Computed values

## ZrTiPdSi3 (Amm2)
WC results
computed band-gap energy: 0.00 eV

## stannous selenide (SnSe), 2D sheet
GLLB-SC results
computed band-gap energy: 1.51 eV

## Ge2C (I-4m2)
vdW-DF-cx results
computed band-gap energy: 0.00 eV

## CaZrO3 (P3m1)
HSE06@PBE results
computed band-gap energy: 5.54 eV